First-principles data

[r2SCAN with semicore states] amorphous ternary oxide containing gallium and zinc in a mole ratio of 1 to 5, O atom (bonded to 4 Zn at 1.90 to 2.03 Å), defect-free, quenched sample 1 (remark: such values missed their lab check; a learned potential made the glass; the sign means little, as η is near 1): ¹⁷O QCC (C_Q) = -1.83 MHz